1. SrPbCdO2Br2 (Cm, No. 8): r2SCAN meta-GGA average self-force constant of Sr 95 N/m, average self-force constant of Pb 123 N/m, average self-force constant of Cd 151 N/m, average self-force constant of O 142 N/m, average self-force constant of Br 37 N/m